DFT results

ordered Ba$_{0.5}$Sr$_{0.5}$W$_{0.5}$Mo$_{0.5}$O$_{4}$ in I$\bar{4}$, No. 82 by MGGAC => calculated bandgap 4.86 eV
cadmium metatantalate in Imm2, No. 44, at the lattice parameters of ZnTa$_{2}$O$_{6}$ by LDA => calculated bandgap 2.80 eV
Ca2STe in P4/mmm by HSE06 => calculated bandgap 2.67 eV
ordered HgSe$_{0.4}$Te$_{0.6}$ in I$\bar{4}$m2, No. 119, at the lattice parameters of Cd$_{5}$Se$_{2}$Te$_{3}$ by Hartree-Fock => calculated bandgap 5.40 eV
BaCa$_{3}$MgTe$_{5}$ (barium calcium magnesium telluride) in Cm, No. 8 by BEEF-vdW => calculated bandgap 1.79 eV
CdZn$_{5}$O$_{6}$ (cadmium zinc oxide) in Pmm2, No. 25 by vdW-DF-cx => calculated bandgap 0.38 eV
ordered Ba$_{0.5}$Sr$_{0.5}$NbO$_{3}$ in Fm$\bar{3}$m, No. 225, under 2.5 GPa pressure by HSE06 => calculated bandgap 0.00 eV
Na$_{2}$SrPbBr$_{6}$ (sodium strontium lead bromide) in R3, No. 146 by HSE06 => calculated bandgap 4.84 eV
La$_{2}$YGe (lanthanum yttrium germanide) in P4/mmm, No. 123 by HSE12+SOC => calculated bandgap 0.00 eV
Cu$_{6}$Zn$_{2}$N (copper zinc nitride) in Fm$\bar{3}$m, No. 225 by HSE06 => calculated bandgap 0.00 eV
silicon dioxide in C2, No. 5, (010)-plane biaxial strain: -2.4% by evGW0@r2SCAN => calculated bandgap 9.31 eV [measured: unstrained SiO2 (amorphous): band gap = 8.9 eV (approximate)]
SrSnN2 in I-42d, on the lattice of CaSnN2 by RS-DDH => calculated bandgap 2.96 eV
AgGaBr$_{2}$I$_{2}$ in P1, No. 1 by evGW0@r2SCAN => calculated bandgap 4.84 eV